DFT results

compound	space group	system	theory	remark	isotropic ⁶⁹Ga hyperfine coupling a [MHz]	axial ⁶⁹Ga hyperfine coupling b (A∥ = a + 2b) [MHz]
wurtzite GaN	P63mc	K on Ga's site, charge 0, spin 1, about Cs symmetry, nucleus: Ga with 4 N at 1.93 to 1.94 Å, 1.94 Å from the atom with the most spin, mean of 2 alike	DD-PBE0 on HSE06 geometries	the isotropic part lacks core polarization	-44.4	-0.48